Computed values

According to PBE, Ho14Mn3As12 in R3 has an a of 12.06 angstrom and a c of 15.36 angstrom.
According to r2SCAN, ordered Zr₀.₇₅Ti₀.₂₅O₂ in Amm2 (at 12 GPa) has an a of 3.506 angstrom, a b-axis length of 6.990 angstrom, a c of 10.15 angstrom, a ρ of 6.002 g/cc, a mean nearest-neighbour distance of 2.005 angstrom and a min. O–1NN distance of 1.940 angstrom.
At the PBEsol level, Ca₂Ni₆P₅ in I4/mmm (at 6 GPa) shows an a of 3.774 angstrom, a c of 23.33 angstrom, a ρ of 5.867 g/cc, a mean nearest-neighbour distance of 2.327 angstrom, a min. Ni–1NN distance of 2.216 angstrom and a longest Ni bond length in the first coordination shell of 2.669 angstrom.
At the PBEsol level, Pb2SnHgTe4 in P4mm shows an a of 4.456 angstrom, a c of 12.59 angstrom, a ρ of 8.263 g/cc and a mean nearest-neighbour distance of 3.096 angstrom.